Relaxed structures from a DFT study of these cases:
- a regular Si-Si bond with added F near the interface of SiO2 on Si0.5Ge0.5(001) strained to Si
- a regular Si-Si bond near the interface of SiO2 on Si0.5Ge0.5(001) strained to Si

They can include metastable forms and reference structures, such as a clean host or a free molecule. Learned potentials proposed many of the starting structures, and made any amorphous part.

A periodic cell (FGe44H6O69Si89, net moment 1 μB), relaxed in r2SCAN:
209
Lattice="10.8886 0 0 0 10.8886 0 0.5626 0.159 30.5215" pbc="T T T"
O 2.87 8.215 0.091
O 8.355 2.728 0.249
Si 1.709 7.128 0.532
Si 1.301 1.264 0.637
Si 4.402 4.136 0.617
Si 3.937 9.374 0.59
Si 9.143 9.091 0.734
Si 7.291 1.573 0.757
Si 7.485 7.372 0.761
Si 9.369 3.86 0.897
Si 2.808 5.432 1.807
Ge 0.146 8.236 1.93
Ge 5.614 8.288 1.909
Si 2.799 0.037 1.953
Ge 5.708 2.802 2.038
Ge 0.117 2.693 2.101
Si 8.241 5.539 2.05
Si 8.307 10.851 2.071
Ge 4.193 6.817 3.249
Ge 4.199 1.416 3.328
Si 1.533 4.139 3.334
Ge 9.708 6.831 3.406
Si 1.48 9.595 3.372
Si 6.886 9.613 3.435
Ge 9.633 1.324 3.493
Si 6.96 4.192 3.477
Si 2.885 2.826 4.727
Si 2.872 8.23 4.683
Si 8.317 8.263 4.74
Ge 5.534 0.058 4.823
Si 8.322 2.812 4.801
Ge 0.178 5.442 4.804
Ge 5.519 5.5 4.799
Ge 0.147 10.869 4.861
Ge 1.547 1.445 6.145
Ge 6.975 6.896 6.137
Ge 6.962 1.452 6.191
Si 4.172 4.146 6.188
Si 9.662 4.123 6.195
Ge 1.567 6.878 6.154
Si 4.156 9.562 6.155
Si 9.618 9.561 6.213
Si 8.301 5.494 7.525
Si 2.841 10.925 7.538
Si 8.298 0.049 7.581
Ge 0.168 2.804 7.585
Ge 5.588 2.849 7.586
Si 2.864 5.493 7.585
Ge 0.16 8.249 7.572
Ge 5.597 8.281 7.552
Ge 4.171 1.431 8.921
Ge 9.636 6.858 8.937
Ge 9.644 1.43 8.986
Si 1.536 4.151 8.975
Si 6.986 4.2 8.96
Ge 4.232 6.88 8.965
Si 1.53 9.609 8.968
Si 6.959 9.617 8.975
Ge 5.562 0.091 10.333
Si 8.332 2.89 10.346
Ge 11.027 5.485 10.337
Si 8.296 8.24 10.328
Si 2.922 8.307 10.342
Si 2.886 2.82 10.356
Ge 5.607 5.499 10.398
Ge 11.025 10.912 10.388
Ge 6.91 1.556 11.687
Ge 1.588 6.87 11.666
Si 9.597 9.562 11.733
Ge 1.562 1.429 11.752
Si 4.213 4.152 11.776
Si 9.662 4.205 11.783
Ge 6.999 6.889 11.814
Si 4.24 9.65 11.773
Si 8.196 0.099 12.976
Ge 11.054 8.193 13.047
Ge 11.085 2.865 13.112
Si 2.897 5.518 13.126
Si 2.915 0.084 13.184
Si 8.338 5.509 13.242
Ge 5.636 8.341 13.185
Ge 5.589 2.891 13.251
Ge 9.578 1.441 14.304
Si 1.524 9.557 14.418
Si 1.589 4.173 14.529
Ge 4.209 6.942 14.532
Ge 9.742 6.868 14.621
Si 7.004 9.739 14.557
Ge 4.217 1.465 14.67
Si 7.008 4.201 14.694
Si 9.006 8.946 15.524
Si 10.664 10.617 15.466
Si 8.288 2.611 15.917
Si 2.702 8.198 15.905
Si 2.944 2.958 16.044
Ge 11.061 5.352 16.018
Ge 5.741 5.781 16.019
Ge 5.528 10.906 16.117
O 11.01 0.301 16.971
O 2.041 2.13 17.16
Si 9.987 3.549 17.174
Si 4.131 4.614 17.329
Si 1.69 6.59 17.335
Si 3.834 9.649 17.301
Si 7.183 1.126 17.442
Si 0.529 1.736 17.628
Ge 6.712 7.422 17.59
Si 8.443 9.129 17.712
O 2.94 5.639 17.855
H 2.902 10.668 17.857
O 8.043 10.716 18.014
H 9.517 4.003 18.501
O 4.915 4.004 18.63
O 0.895 7.2 18.629
O 6.807 2.143 18.682
O 9.566 8.709 18.829
Si 5.08 8.509 18.878
O 0.476 1.416 19.203
Si 6.217 3.464 19.426
Si 10.484 7.559 19.519
O 7.341 4.653 19.578
O 9.58 6.209 19.739
O 5.789 9.764 19.695
O 4.48 7.516 20.04
F 7.316 7.24 20.224
Si 8.119 5.859 20.332
Si 10.944 1.249 20.733
O 5.74 3.043 20.903
O 11.02 8.133 20.933
O 9.332 1.141 20.979
Si 5.626 10.301 21.213
O 4.6 0.659 21.29
O 0.7 10.749 21.3
O 0.589 2.565 21.473
O 3.205 2.83 21.632
Si 4.609 7.559 21.656
O 7.043 10.845 21.728
Si 4.671 2.2 21.782
O 8.16 5.628 21.922
Si 10.919 9.41 21.925
O 1.642 4.91 22.047
Si 8.568 0.239 22.098
O 5.064 9.058 22.1
O 3.121 7.213 22.182
O 9.348 9.711 22.206
Si 1.782 3.291 22.26
O 5.662 6.482 22.258
Si 6.971 5.886 23.002
Si 2.386 6.016 22.963
O 5.211 2.254 23.306
O 0.761 9.07 23.32
O 8.624 1.012 23.514
O 6.687 4.443 23.636
O 3.542 5.186 23.741
O 1.614 2.818 23.792
O 1.372 6.629 24.053
O 7.456 6.927 24.142
Si 5.982 3.198 24.363
H 1.805 3.405 24.528
Si 0.6 7.976 24.497
O 9.936 7.615 24.684
Si 8.104 1.1 25.034
O 7.053 2.318 25.184
Si 3.846 4.995 25.305
Si 8.553 7.119 25.318
O 4.931 3.816 25.422
O 7.371 10.589 25.42
O 4.305 6.417 25.901
O 1.202 8.544 25.872
O 9.386 1.415 25.971
O 2.469 4.456 25.972
O 8.74 5.67 26.028
O 5.526 8.771 26.267
H 2.821 10.457 26.27
O 8.053 8.231 26.394
Si 6.986 9.451 26.506
O 0.791 2.626 26.769
Si 2.142 9.336 26.926
Si 4.643 7.595 26.961
Si 10.17 2.162 27.165
Si 2.029 3.546 27.236
Si 9.054 5.117 27.514
O 3.267 8.278 27.479
O 9.367 3.523 27.556
O 3.28 2.651 27.708
O 5.463 4.202 27.96
O 10.354 5.969 28.026
O 6.989 10.175 27.956
O 5.508 6.873 28.137
O 1.199 9.925 28.11
O 5.492 1.495 28.214
O 10.324 1.075 28.358
O 1.683 4.557 28.432
O 7.75 5.403 28.426
Si 4.685 2.868 28.474
Si 6.159 5.485 28.677
Si 6.212 0.263 28.985
Si 0.618 5.566 29.095
Si 11.045 10.697 29.077
O 1.454 6.808 29.701
O 9.945 9.655 29.66
H 7.773 7.311 29.847
O 5.104 10.273 29.778
O 7.284 0.936 29.977
H 2.423 2.245 30.083
O 4.442 3.162 30.056
O 10.741 4.752 30.231
O 5.858 5.38 30.27
O 0.907 0.32 30.412

A periodic cell (FGe44H6O69Si89, charge -1), relaxed in r2SCAN:
209
Lattice="10.8886 0 0 0 10.8886 0 0.5626 0.159 30.5215" pbc="T T T"
O 2.865 8.183 0.097
O 8.378 2.696 0.242
Si 1.689 7.115 0.563
Si 3.932 9.346 0.599
Si 1.312 1.274 0.694
Si 4.411 4.157 0.652
Si 7.511 7.368 0.747
Si 9.152 9.114 0.742
Si 7.291 1.569 0.763
Si 9.435 3.811 0.851
Si 2.803 5.421 1.842
Ge 5.628 8.26 1.909
Si 2.817 0.018 1.973
Si 8.316 5.524 1.997
Ge 0.159 8.258 1.953
Ge 5.744 2.824 2.058
Si 8.302 10.847 2.096
Ge 0.114 2.667 2.164
Ge 4.234 1.406 3.334
Ge 4.222 6.79 3.273
Si 1.55 4.114 3.373
Ge 9.739 6.815 3.408
Si 1.515 9.581 3.409
Si 6.898 9.581 3.45
Ge 9.64 1.288 3.541
Si 7.042 4.187 3.474
Si 2.908 8.206 4.713
Ge 5.56 0.038 4.839
Si 2.917 2.797 4.753
Si 8.353 2.792 4.839
Ge 0.202 5.428 4.829
Ge 5.579 5.474 4.811
Si 8.341 8.232 4.753
Ge 0.18 10.843 4.902
Ge 1.59 1.416 6.186
Ge 6.993 1.42 6.218
Si 4.224 4.111 6.202
Si 9.704 4.096 6.229
Ge 1.606 6.848 6.181
Ge 7.021 6.868 6.175
Si 4.196 9.537 6.185
Si 9.651 9.516 6.236
Ge 0.212 2.777 7.625
Ge 5.622 2.808 7.62
Si 2.911 5.456 7.603
Si 8.351 5.461 7.568
Ge 0.194 8.207 7.604
Ge 5.639 8.254 7.589
Si 2.887 10.891 7.581
Si 8.337 10.899 7.603
Ge 4.229 1.382 8.977
Ge 9.686 1.386 9.013
Si 1.595 4.115 9.014
Si 7.03 4.155 8.988
Ge 4.275 6.838 8.992
Ge 9.706 6.801 8.994
Si 1.567 9.566 8.997
Si 7.017 9.577 9.016
Si 2.936 2.777 10.398
Si 8.376 2.845 10.377
Ge 0.211 5.426 10.417
Ge 5.653 5.452 10.424
Si 8.361 8.193 10.367
Si 2.953 8.252 10.368
Ge 5.638 10.941 10.397
Ge 11.069 10.87 10.418
Ge 1.59 1.401 11.784
Ge 7 1.513 11.766
Si 4.278 4.099 11.82
Si 9.712 4.121 11.838
Ge 1.668 6.819 11.753
Ge 7.061 6.824 11.835
Si 9.66 9.512 11.777
Si 4.277 9.589 11.787
Si 8.316 0.071 13.048
Ge 11.114 8.154 13.109
Ge 11.08 2.751 13.202
Si 3.003 5.458 13.212
Ge 5.675 8.264 13.179
Si 2.95 10.924 13.18
Ge 5.655 2.856 13.314
Si 8.382 5.431 13.28
Ge 9.777 1.19 14.504
Si 1.617 4.116 14.544
Si 1.619 9.509 14.455
Si 7.021 9.685 14.509
Ge 9.759 6.823 14.637
Ge 4.38 6.854 14.634
Ge 4.236 1.414 14.674
Si 7.097 4.124 14.792
Si 8.915 8.842 15.559
Si 8.385 2.492 15.945
Si 2.809 8.098 15.906
Si 10.818 10.236 15.851
Ge 11.107 5.338 16.02
Si 2.969 2.903 16.057
Ge 5.579 10.847 16.066
Ge 5.888 5.723 16.206
F 0.399 8.926 16.872
O 10.982 0.381 17.124
O 2.098 2.107 17.221
Si 10.024 3.56 17.178
Si 4.17 4.531 17.334
Si 3.954 9.556 17.279
Si 7.215 1.007 17.431
Si 1.752 6.539 17.36
Si 0.566 1.8 17.7
Si 8.417 8.988 17.785
O 2.977 5.542 17.869
H 3.026 10.561 17.869
O 8 10.575 18.05
Ge 6.824 7.194 18.117
H 9.55 4.02 18.493
O 4.906 3.871 18.639
O 6.719 1.923 18.697
O 0.966 7.059 18.703
O 9.595 8.652 18.882
Si 5.085 8.496 19.005
O 0.498 1.588 19.304
Si 6.196 3.276 19.409
Si 10.498 7.445 19.492
O 7.413 4.345 19.563
O 9.536 6.126 19.584
Si 7.927 5.88 19.799
O 5.707 9.769 19.866
O 4.293 7.589 20.125
Si 10.872 1.19 20.758
O 5.679 2.92 20.888
O 9.249 1.041 20.957
O 10.979 7.97 20.956
O 0.611 10.632 21.19
O 7.754 6.249 21.386
Si 5.514 10.292 21.382
O 4.5 0.648 21.513
O 3.104 2.842 21.607
O 0.467 2.4 21.697
Si 4.366 7.594 21.739
Si 4.574 2.231 21.829
Si 10.857 9.301 21.861
O 6.953 10.787 21.912
Si 8.526 0.138 22.105
O 1.46 4.82 22.14
O 9.279 9.593 22.142
O 2.873 7.198 22.206
O 4.867 9.063 22.236
Si 1.695 3.204 22.335
O 5.391 6.515 22.371
Si 6.89 6.037 22.728
Si 2.208 5.965 23.002
O 6.912 4.471 23.158
O 5.103 2.492 23.344
O 0.72 9.042 23.272
O 8.728 0.885 23.527
O 3.428 5.178 23.722
O 1.671 2.723 23.874
O 7.453 6.915 23.977
Si 6.153 3.429 24.139
O 1.23 6.582 24.128
H 2.175 3.205 24.537
Si 0.528 7.996 24.483
O 9.851 7.715 24.662
O 7.184 2.485 24.943
Si 8.11 1.16 24.982
O 5.351 4.316 25.234
Si 3.944 5.092 25.235
Si 8.458 7.171 25.219
O 7.23 10.749 25.435
O 4.093 6.573 25.844
O 1.14 8.591 25.845
O 2.787 4.203 25.939
O 9.349 1.447 25.986
O 8.69 5.767 26.01
O 7.897 8.299 26.249
H 2.736 10.524 26.212
O 5.401 8.878 26.265
Si 6.877 9.542 26.458
O 0.758 2.699 26.749
Si 4.518 7.687 26.938
Si 2.055 9.416 26.891
Si 10.137 2.234 27.152
Si 2.042 3.557 27.211
O 9.317 3.596 27.501
Si 8.953 5.179 27.494
O 3.172 8.386 27.506
O 3.127 2.598 27.925
O 5.254 4.208 27.948
O 6.947 10.195 27.944
O 5.38 6.887 28.067
O 1.107 10.019 28.056
O 5.437 1.5 28.233
O 1.657 4.79 28.163
O 10.189 6.025 28.156
O 7.589 5.386 28.334
O 10.287 1.18 28.378
Si 4.596 2.844 28.551
Si 6.008 5.494 28.619
Si 6.18 0.268 28.995
Si 0.574 5.573 29.063
Si 11.008 10.789 29.076
O 9.927 9.738 29.678
O 1.373 6.79 29.767
H 7.796 7.29 29.833
O 5.088 10.257 29.787
O 7.255 0.941 29.985
O 4.486 3.122 30.142
O 10.893 4.524 30.133
H 2.445 2.33 30.215
O 5.767 5.414 30.224
O 0.93 0.383 30.383

A periodic cell (FGe44H6O69Si89, charge -1), relaxed in r2SCAN:
209
Lattice="10.8886 0 0 0 10.8886 0 0.5626 0.159 30.5215" pbc="T T T"
O 2.871 8.138 0.111
O 8.389 2.659 0.235
Si 1.69 7.073 0.562
Si 3.931 9.306 0.608
Si 1.303 1.233 0.698
Si 4.407 4.135 0.654
Si 7.511 7.33 0.735
Si 9.143 9.087 0.727
Si 7.29 1.541 0.751
Si 9.455 3.77 0.831
Si 2.802 5.388 1.851
Ge 0.154 8.226 1.936
Ge 5.632 8.219 1.909
Ge 5.746 2.793 2.049
Si 8.327 5.485 1.977
Si 2.809 10.862 1.976
Si 8.294 10.813 2.087
Ge 0.118 2.632 2.168
Ge 4.236 1.368 3.323
Ge 4.226 6.751 3.275
Si 1.554 4.075 3.376
Ge 9.742 6.778 3.395
Si 1.511 9.534 3.408
Si 6.901 9.541 3.446
Ge 9.639 1.247 3.533
Si 7.052 4.148 3.462
Si 2.922 2.754 4.749
Si 2.909 8.162 4.713
Si 8.345 8.19 4.746
Si 8.355 2.749 4.833
Ge 0.202 5.391 4.823
Ge 5.585 5.429 4.801
Ge 5.56 10.886 4.831
Ge 0.175 10.8 4.895
Ge 1.591 1.37 6.174
Ge 6.996 1.373 6.213
Si 4.232 4.066 6.197
Si 9.707 4.053 6.221
Ge 1.609 6.801 6.183
Ge 7.024 6.822 6.163
Si 4.201 9.494 6.179
Si 9.654 9.472 6.235
Ge 0.217 2.733 7.614
Ge 5.627 2.76 7.616
Si 2.917 5.405 7.602
Si 8.351 5.416 7.558
Ge 0.199 8.164 7.603
Ge 5.645 8.205 7.578
Si 2.885 10.845 7.569
Si 8.336 10.851 7.603
Ge 4.223 1.336 8.963
Ge 9.695 1.338 9.002
Si 1.598 4.061 9.013
Si 7.037 4.108 8.982
Ge 4.286 6.788 8.986
Ge 9.702 6.758 8.983
Si 1.582 9.516 8.994
Si 7.016 9.522 9.015
Si 2.94 2.721 10.401
Si 8.385 2.794 10.366
Ge 0.213 5.39 10.398
Ge 5.661 5.4 10.42
Si 8.361 8.138 10.372
Si 2.971 8.204 10.367
Ge 0.192 10.822 10.407
Ge 5.612 10.875 10.378
Ge 6.976 1.454 11.714
Ge 1.68 6.766 11.737
Ge 1.614 1.32 11.793
Si 4.282 4.05 11.814
Si 9.716 4.089 11.82
Ge 7.062 6.768 11.845
Si 4.283 9.529 11.812
Si 9.688 9.453 11.765
Si 8.282 10.882 12.982
Ge 0.256 8.094 13.111
Ge 0.252 2.754 13.159
Si 3.008 5.416 13.205
Ge 5.686 8.205 13.21
Si 2.948 10.841 13.229
Ge 5.653 2.78 13.282
Si 8.385 5.374 13.288
Ge 9.654 1.302 14.35
Si 1.618 9.419 14.538
Si 7.075 9.622 14.52
Si 1.658 4.068 14.566
Ge 9.799 6.752 14.635
Ge 4.266 1.342 14.675
Ge 4.348 6.803 14.652
Si 7.058 4.064 14.761
Si 10.701 10.456 15.539
Si 9.013 8.795 15.556
Si 8.346 2.462 15.96
Ge 11.141 5.275 16.049
Si 2.865 8.084 16.026
Si 2.994 2.816 16.071
Ge 5.599 10.762 16.055
Ge 5.88 5.649 16.18
O 11.01 0.182 17.035
O 2.082 1.969 17.163
Si 10.052 3.456 17.155
Si 7.211 0.921 17.434
Si 4.193 4.448 17.358
Si 1.79 6.473 17.41
Si 4.107 9.478 17.417
Si 0.555 1.637 17.631
Si 8.434 8.886 17.756
H 3.141 10.538 17.829
O 2.996 5.458 17.899
Ge 6.818 7.095 18.035
O 7.987 10.474 18.028
H 9.62 3.88 18.5
O 6.757 1.857 18.692
O 4.941 3.792 18.652
O 1.005 7.053 18.721
O 9.714 8.612 18.743
O 0.435 1.426 19.218
Si 5.394 8.638 19.265
Si 6.232 3.199 19.432
Si 10.514 7.419 19.498
O 7.453 4.265 19.555
O 9.568 6.095 19.578
Si 7.942 5.826 19.742
O 5.099 10.17 19.931
F 6.896 8.645 20.111
O 4.542 7.596 20.227
Si 10.845 1.215 20.727
O 5.71 2.82 20.906
O 9.227 1.113 20.958
O 10.926 8.013 20.953
O 0.57 10.679 21.227
O 7.739 6.194 21.323
O 0.507 2.508 21.509
Si 5.353 10.447 21.498
O 3.137 3.02 21.574
Si 4.485 7.644 21.834
O 6.88 10.904 21.808
Si 4.557 2.357 21.935
Si 10.787 9.346 21.863
O 4.383 0.762 21.953
Si 8.445 0.202 22.067
O 1.451 4.931 22.107
O 9.211 9.658 22.126
Si 1.684 3.311 22.246
O 2.96 7.243 22.214
O 4.908 9.128 22.35
O 5.481 6.589 22.561
Si 7.005 6.091 22.744
Si 2.239 6.035 22.992
O 7.056 4.544 23.246
O 0.656 9.086 23.263
O 5.064 2.776 23.413
O 8.62 0.942 23.504
O 3.415 5.207 23.737
O 1.596 2.782 23.77
O 7.703 6.998 23.902
O 1.262 6.658 24.116
Si 6.203 3.576 24.215
H 2.153 3.193 24.439
Si 0.614 8.082 24.514
O 9.985 7.808 24.928
Si 8.052 1.189 24.982
O 7.138 2.527 25.014
Si 3.934 5.132 25.248
O 5.426 4.522 25.285
Si 8.544 7.219 25.259
O 7.18 10.77 25.435
O 1.383 8.74 25.76
O 2.846 4.124 25.914
O 3.948 6.6 25.908
O 9.32 1.44 25.966
O 8.695 5.79 26.027
O 5.378 8.857 26.249
O 7.872 8.314 26.254
Si 6.843 9.545 26.443
H 2.871 10.669 26.429
O 0.757 2.662 26.7
Si 4.496 7.691 26.966
Si 2.151 9.504 26.951
Si 10.131 2.22 27.12
Si 2.035 3.528 27.169
O 9.337 3.594 27.48
Si 8.944 5.17 27.498
O 3.213 8.445 27.61
O 6.911 10.183 27.938
O 3.079 2.582 27.959
O 5.219 4.177 27.96
O 1.615 4.789 28.075
O 5.383 6.861 28.055
O 1.083 10.006 28.061
O 5.392 1.475 28.249
O 10.154 6.016 28.209
O 7.57 5.333 28.331
O 10.277 1.175 28.358
Si 4.557 2.82 28.566
Si 5.991 5.462 28.61
Si 6.157 0.249 28.996
Si 0.572 5.535 29.048
Si 10.983 10.783 29.069
O 9.899 9.73 29.669
O 1.392 6.733 29.765
H 7.787 7.252 29.825
O 5.085 10.233 29.808
O 7.244 0.927 29.972
O 10.938 4.456 30.118
H 2.45 2.279 30.222
O 4.464 3.098 30.16
O 5.752 5.391 30.219
O 0.889 0.369 30.391

A periodic cell (FGe44H6O69Si89, net moment 1 μB), relaxed in r2SCAN:
209
Lattice="10.8886 0 0 0 10.8886 0 0.5626 0.159 30.5215" pbc="T T T"
O 2.846 8.127 0.128
O 8.376 2.633 0.246
Si 1.675 7.056 0.589
Si 3.912 9.291 0.623
Si 1.29 1.215 0.728
Si 4.369 4.11 0.664
Si 7.473 7.311 0.732
Si 9.108 9.062 0.715
Si 7.273 1.522 0.772
Si 9.445 3.749 0.827
Si 2.768 5.362 1.87
Ge 0.104 8.193 1.942
Ge 5.598 8.19 1.919
Si 8.289 5.455 1.961
Si 2.784 10.834 1.997
Ge 5.699 2.754 2.052
Si 8.259 10.774 2.096
Ge 0.097 2.621 2.181
Ge 4.194 1.336 3.347
Ge 4.183 6.727 3.284
Si 1.514 4.056 3.401
Si 7.007 4.118 3.449
Ge 9.683 6.743 3.401
Si 1.46 9.504 3.408
Ge 9.604 1.218 3.527
Si 6.855 9.507 3.459
Si 2.842 8.122 4.712
Si 2.862 2.712 4.766
Si 8.295 2.707 4.819
Ge 0.132 5.35 4.838
Ge 5.529 5.381 4.791
Si 8.268 8.132 4.759
Ge 5.5 10.836 4.849
Ge 0.114 10.753 4.899
Ge 1.522 1.321 6.188
Ge 6.94 1.333 6.212
Si 4.171 4.03 6.195
Si 9.629 3.999 6.227
Ge 1.538 6.765 6.187
Ge 6.937 6.757 6.187
Si 4.118 9.444 6.187
Si 9.576 9.42 6.224
Ge 5.551 2.713 7.607
Ge 11.01 2.668 7.619
Si 8.247 5.325 7.571
Si 2.836 5.352 7.59
Ge 5.528 8.131 7.591
Ge 10.989 8.11 7.596
Si 2.795 10.778 7.582
Si 8.255 10.783 7.591
Ge 4.141 1.288 8.945
Ge 9.602 1.257 9.007
Si 1.515 4.01 8.987
Si 6.951 4.008 9.024
Ge 4.15 6.731 9.026
Ge 9.587 6.695 8.96
Si 1.459 9.461 9
Si 6.919 9.455 8.987
Si 8.255 8.085 10.341
Ge 5.506 10.789 10.337
Si 8.259 2.625 10.405
Si 2.843 2.666 10.367
Ge 5.564 5.339 10.422
Ge 10.97 5.296 10.35
Si 2.769 8.126 10.394
Ge 10.981 10.759 10.449
Si 4.099 9.51 11.737
Ge 6.887 1.224 11.791
Ge 1.539 1.285 11.803
Si 9.639 3.945 11.766
Si 4.172 3.971 11.78
Ge 1.42 6.696 11.77
Ge 6.97 6.734 11.826
Si 9.553 9.377 11.78
Si 2.794 5.303 13.098
Ge 5.498 8.206 13.089
Ge 5.52 2.629 13.214
Ge 11.049 2.674 13.197
Si 8.323 5.256 13.153
Ge 10.85 8.004 13.213
Si 8.153 10.626 13.157
Si 2.859 10.816 13.247
Ge 9.512 1.206 14.394
Ge 4.123 6.75 14.399
Si 6.967 3.96 14.535
Si 1.469 9.343 14.458
Si 1.562 4.035 14.608
Ge 9.518 6.582 14.741
Si 6.833 9.362 14.685
Ge 4.186 1.316 14.764
Si 10.881 10.654 15.597
Ge 5.829 5.66 15.711
Si 8.35 2.607 15.895
Si 7.508 7.378 15.857
Si 2.81 8.095 15.876
Si 3.061 2.973 16.108
Ge 11.119 5.329 16.107
Ge 5.653 10.848 16.185
F 9.743 9.492 16.539
O 0.637 0.438 16.899
Si 10.068 3.51 17.2
Si 4.32 4.671 17.245
Si 3.989 9.521 17.277
O 2.262 2.369 17.447
Si 1.846 6.583 17.364
Si 7.326 1.224 17.463
Si 0.746 1.846 17.718
O 3.12 5.646 17.819
H 3.03 10.425 17.972
O 8.46 0.167 18.111
Si 8.946 9.518 18.112
Ge 7.394 7.786 18.205
H 9.579 3.881 18.545
O 5.122 4.136 18.555
O 6.898 2.197 18.708
O 1.247 7.263 18.732
Si 5.342 8.687 18.945
O 10.227 9.098 18.998
O 0.513 1.349 19.224
Si 6.4 3.593 19.371
O 7.585 4.723 19.438
O 9.82 6.463 19.635
Si 10.873 7.71 19.623
O 5.717 10.088 19.73
Si 8.207 6.193 19.817
O 4.817 7.625 20.085
Si 11.032 1.317 20.777
O 5.892 3.266 20.859
O 9.426 1.198 21.044
O 0.444 8.172 21.102
Si 5.64 10.527 21.286
O 4.718 0.939 21.446
O 0.688 2.7 21.372
O 7.963 6.415 21.409
O 0.821 10.862 21.409
O 3.313 3.117 21.503
Si 4.649 7.748 21.698
Si 4.779 2.521 21.767
O 7.135 10.871 21.765
O 1.641 5.063 22.026
Si 11.073 9.498 22.015
Si 8.67 0.243 22.125
O 3.137 7.337 22.078
O 4.996 9.283 22.112
O 9.461 9.712 22.135
Si 1.866 3.446 22.169
O 5.637 6.74 22.471
Si 7.126 6.207 22.783
Si 2.427 6.156 22.923
O 7.12 4.648 23.234
O 5.268 2.724 23.293
O 0.828 9.254 23.465
O 8.751 0.937 23.57
O 1.727 2.875 23.666
O 3.583 5.313 23.684
O 7.727 7.091 23.991
O 1.469 6.78 24.05
Si 6.302 3.602 24.172
H 2.197 3.283 24.402
Si 0.731 8.104 24.597
O 10.096 7.708 24.854
Si 8.12 1.21 25.025
O 7.265 2.585 24.972
Si 3.997 5.154 25.231
O 5.453 4.461 25.252
Si 8.637 7.261 25.317
O 7.2 10.82 25.448
O 2.84 4.187 25.841
O 4.04 6.597 25.931
O 9.362 1.42 26.033
O 1.387 8.635 25.951
O 8.702 5.829 26.083
O 5.512 8.802 26.22
O 8.061 8.432 26.279
H 2.867 10.639 26.422
Si 6.926 9.575 26.462
O 0.791 2.681 26.643
Si 4.605 7.686 26.987
Si 2.217 9.483 27.049
Si 2.06 3.559 27.118
Si 10.197 2.226 27.152
O 9.394 3.599 27.489
Si 8.976 5.168 27.539
O 3.353 8.471 27.646
O 3.116 2.605 27.872
O 5.258 4.173 27.957
O 6.92 10.195 27.955
O 1.627 4.79 28.055
O 5.48 6.851 28.074
O 10.18 6.026 28.229
O 1.197 10.005 28.189
O 5.384 1.465 28.26
O 10.389 1.185 28.383
O 7.612 5.28 28.389
Si 4.563 2.824 28.552
Si 6.032 5.436 28.648
Si 6.145 0.244 29.018
Si 0.593 5.515 29.06
Si 11.015 10.768 29.129
O 9.893 9.715 29.655
O 1.414 6.706 29.773
H 7.727 7.25 29.823
O 5.076 10.217 29.82
O 7.235 0.92 29.983
O 4.405 3.109 30.137
O 10.939 4.422 30.108
H 2.412 2.193 30.178
O 5.746 5.362 30.246
O 0.825 0.333 30.507
